At the r2SCAN on r2SCAN+rVV10 geometries level, a C atom (in C6H17N2Si; bonded to 2 H and Si, and to Si of the surface) of reacted SiMe2(NMe2)2 (split into C6H17N2Si (on N and Si) and H (on N)) on bare β-Si3N4(0001) (coverage 0.67 per nm²) (remark: the surface is metastable, as it has a lower form; other products may be lower) shows a net Bader charge of the carbon atom in the ground state of -1.29 e, a Bader charge of C with the core hole (hole charge included) of -1.62 e and an extra electrons in the adsorbate's Bader volumes with the core hole relative to the ground state (overestimate of charge transfer) of 0.29.